[rMS-RPBEl] Y4Ir2Pd (space group R-3m), (10-11) surface, 8.2 Å film: mean density of states in a window of roughly ±0.2 eV centred on EF = 0.791 states/eV per atom
[Stillinger-Weber (force field)] Hg2ZnTe3 (space group P3m1): volume per atom = 32 Å³ per atom
[PBEsol] ordered In0.25Al0.75P0.25As0.75 (space group R3m), (11-20) surface, 6.1 Å film: EA = 5.0 eV
[HSE06] beta-BiFeO3 (space group Pnma), (001) surface, 8.1 Å film (remark: not the ground state): maximum atom-resolved spin moment = 3.922 μB
[r2SCAN] Rh2CoAl4 (space group P4/mmm), neutral Rh on the Co site, 28-atom cell: mean density of states in a window of roughly ±0.4 eV centred on EF = 0.407 states/eV per atom
[optPBE-vdW] TaW8 (space group I4/mmm), neutral vacant W site (next to 2 Ta and 6 W), 27-atom cell (remark: doubtful): mean density of states in a window of roughly ±0.4 eV centred on EF = 0.557 states/eV per atom
[r2SCAN] Fe3Co4Ga (space group P4/mmm), neutral Ga-on-Co antisite, 32-atom cell: mean density of states in a window of roughly ±0.4 eV centred on EF = 0.281 states/eV per atom, spin polarisation in the vicinity of the Fermi level = 4.71 %, total spin moment ms of the cell = 59.57 μB, maximum atom-resolved spin moment = 3.107 μB
[PBEsol] Sc5Ni4Zn (space group P4/mmm): mean density of states in a window of roughly ±0.2 eV centred on EF = 0.713 states/eV per atom